First-principles data

Crystal	Symmetry	Case	Functional	Remark	Energy of formation [eV]
3R-molybdenum diselenide	-	$\mathrm{V_{Se}}^{0}$ (site 1 of 2), selenium-rich, 36 atoms/cell	rVV10	-	2.65
PtNbSSe$_3$	P3m1, No. 156	$\mathrm{Se_{S}}^{0}$, pure-element reservoirs, 24-atom supercell	rev-vdW-DF2	doubtful: it includes the strain energy of another functional's geometry	0.53
ordered Sn$_{0.5}$Ge$_{0.5}$	P$\bar{3}$m1, No. 164	$\mathrm{V_{Sn}}^{0}$ (next to 4 Ge), germanium-rich, 32 atoms/cell	r2SCAN	-	2.73
vulcanite (copper(II) telluride)	-	$\mathrm{O_{i}}^{0}$, copper-rich, 32 atoms/cell	PBE+D3(BJ)	-	-0.01